A sulfur–manganese defect pair (S_N–Mn_Ga) in GaN (gallium nitride) (charge +1, spin 2, about Cs symmetry, nucleus: Ga with 4 N at 1.93 to 1.96 Å, 3.28 Å from the atom with the most spin, mean of 2 alike) was studied in r2SCAN on HSE06 geometries, where its ⁶⁹Ga quadrupole coupling constant equals -5.82 MHz and its local spin population from Voronoi analysis equals 0.012 electrons.

Within DD-PBE0 on HSE06 geometries, a vacancy of O next to a vacancy of O in beta-Ga2O3 [C2/m] (charge +1, spin 1/2, on the O site with 3 Ga at a mean 1.91 Å and the O site with 3 Ga at a mean 1.87 Å, about C1 symmetry, nucleus: Ga with 2 O at 1.90 to 1.92 Å and 1 Ga at 2.56 Å, with the most spin) (remark: this charge is never the stable one; the sign means little, as η is near 1) is found to have a ⁶⁹Ga quadrupole coupling constant of 42.8 MHz.